When an O atom (neighbours Ga at 1.82 Å (which has 4 O), Ga at 1.83 Å (4 O), Zn at 2.05 Å (5 O)) in amorphous In-Ga-Zn oxide (In:Ga:Zn = 5:1:3) (defect-free, quenched sample 2, 1 eV broadening, energy scale calibrated to ZnO's measured peak) is calculated with r²SCAN with half a core hole (remark: such values missed their lab check; a learned potential made the glass), the onset of the O K-edge absorption (where the cross-section reaches 0.25 Mb) is 532.70 eV, the centroid of the O K-edge absorption (over 528 to 548 eV) is 539.10 eV and the peak energy of the O K-edge absorption (the only peak) is 537.0 eV. When an O atom (neighbours Ga at 1.96 Å (which has 5 O), In at 2.07 Å (5 O), In at 2.12 Å (6 O); 3.97 Å from the defect) at an O vacancy (charge 0; the missing O was bonded to 2 Ga and 1 Zn; nearest metals Zn at 1.6 Å, Ga at 1.6 Å, Ga at 1.6 Å, Ga at 3.1 Å and Ga at 3.3 Å) in amorphous phase of In-Ga-Zn-O with 1:2:1 cation stoichiometry (1 eV broadening, energy scale calibrated to ZnO's measured peak) is calculated with r²SCAN with half a core hole (remark: such values missed their lab check; a learned potential made the glass), the onset of the O K-edge absorption (where the cross-section reaches 0.25 Mb) is 530.49 eV, the centroid of the O K-edge absorption (over 528 to 548 eV) is 538.64 eV, the peak energy of the O K-edge absorption (1st of 4 peaks) is 533.8 eV, the peak energy of the O K-edge absorption (2nd of 4 peaks) is 535.8 eV, the peak energy of the O K-edge absorption (3rd of 4 peaks) is 541.2 eV and the peak energy of the O K-edge absorption (4th of 4 peaks) is 545.7 eV. We ran r²SCAN with half a core hole on an O atom (neighbours Ga at 1.84 Å (which has 4 O), In at 2.21 Å (6 O), In at 2.36 Å (5 O)) in amorphous phase of In-Ga-Zn-O with 5:1:6 cation stoichiometry (defect-free, quenched sample 3, 1 eV broadening, energy scale calibrated to ZnO's measured peak) (remark: such values missed their lab check; a learned potential made the glass) and found that its onset of the O K-edge absorption (where the cross-section reaches 0.25 Mb) is 531.40 eV, its centroid of the O K-edge absorption (over 528 to 548 eV) is 538.19 eV, its peak energy of the O K-edge absorption (1st of 3 peaks) is 533.2 eV, its peak energy of the O K-edge absorption (2nd of 3 peaks) is 536.8 eV and its peak energy of the O K-edge absorption (3rd of 3 peaks) is 540.0 eV. When an O atom (neighbours Ga at 1.80 Å (which has 4 O), In at 2.11 Å (5 O), In at 2.13 Å (5 O)) in low-density amorphous InGaZnO4 (4.75 g/cm³) (defect-free, quenched sample 1, 1 eV broadening, energy scale calibrated to ZnO's measured peak) is calculated with r²SCAN with a full core hole (remark: such values missed their lab check; a learned potential made the glass), the onset of the O K-edge absorption (where the cross-section reaches 0.25 Mb) is 531.80 eV, the centroid of the O K-edge absorption (over 528 to 548 eV) is 538.43 eV, the peak energy of the O K-edge absorption (1st of 2 peaks) is 533.4 eV and the peak energy of the O K-edge absorption (2nd of 2 peaks) is 537.7 eV. We ran LAK with a full core hole on r²SCAN geometries on an O atom (neighbours Zn at 1.91 Å (which has 3 O), Zn at 2.06 Å (5 O), Zn at 2.13 Å (5 O), In at 2.16 Å (5 O)) in amorphous In-Zn-O with In:Zn = 1:3 (defect-free, quenched sample 4, 1 eV broadening, energy scale calibrated to ZnO's measured peak) (remark: such values missed their lab check; a learned potential made the glass) and found that its onset of the O K-edge absorption (where the cross-section reaches 0.25 Mb) is 531.78 eV, its centroid of the O K-edge absorption (over 528 to 548 eV) is 538.23 eV, its peak energy of the O K-edge absorption (1st of 4 peaks) is 533.0 eV, its peak energy of the O K-edge absorption (2nd of 4 peaks) is 535.4 eV, its peak energy of the O K-edge absorption (3rd of 4 peaks) is 537.6 eV and its peak energy of the O K-edge absorption (4th of 4 peaks) is 543.6 eV. We ran r²SCAN with half a core hole on an O atom (neighbours In at 2.00 Å (which has 5 O), In at 2.07 Å (5 O), In at 2.10 Å (6 O)) in amorphous In-Ga oxide (In:Ga = 3:1) (defect-free, quenched sample 2, 1 eV broadening, energy scale calibrated to ZnO's measured peak) (remark: such values missed their lab check; a learned potential made the glass) and found that its onset of the O K-edge absorption (where the cross-section reaches 0.25 Mb) is 531.78 eV, its centroid of the O K-edge absorption (over 528 to 548 eV) is 538.25 eV, its peak energy of the O K-edge absorption (1st of 2 peaks) is 533.4 eV and its peak energy of the O K-edge absorption (2nd of 2 peaks) is 537.7 eV. We ran r²SCAN with a full core hole on an O atom (neighbours In at 2.16 Å (which has 5 O), In at 2.16 Å (5 O), Ga at 2.17 Å (5 O), In at 2.24 Å (6 O)) in amorphous In-Ga-Zn oxide (In:Ga:Zn = 3:1:2) (defect-free, quenched sample 4, 1 eV broadening, energy scale calibrated to ZnO's measured peak) (remark: such values missed their lab check; a learned potential made the glass) and found that its onset of the O K-edge absorption (where the cross-section reaches 0.25 Mb) is 530.99 eV, its centroid of the O K-edge absorption (over 528 to 548 eV) is 538.53 eV, its peak energy of the O K-edge absorption (1st of 3 peaks) is 532.9 eV, its peak energy of the O K-edge absorption (2nd of 3 peaks) is 535.9 eV and its peak energy of the O K-edge absorption (3rd of 3 peaks) is 539.3 eV. We ran LAK with a full core hole on r²SCAN geometries on an O atom (of a hydroxyl; neighbours Zn at 1.89 Å (which has 4 O), Zn at 1.93 Å (4 O); H at 0.977 Å; 0.98 Å from the defect) at interstitial H (charge +1; as a hydroxyl; nearest metals Zn at 2.4 Å, Zn at 2.5 Å, Zn at 2.6 Å, In at 2.8 Å and In at 3.6 Å) in amorphous phase of In-Ga-Zn-O with 4:2:3 cation stoichiometry (1 eV broadening, energy scale calibrated to ZnO's measured peak) (remark: such values missed their lab check; a learned potential made the glass; includes a lasting rearrangement of the glass) and found that its onset of the O K-edge absorption (where the cross-section reaches 0.25 Mb) is 533.58 eV, its centroid of the O K-edge absorption (over 528 to 548 eV) is 539.45 eV, its peak energy of the O K-edge absorption (1st of 2 peaks) is 537.5 eV and its peak energy of the O K-edge absorption (2nd of 2 peaks) is 544.4 eV.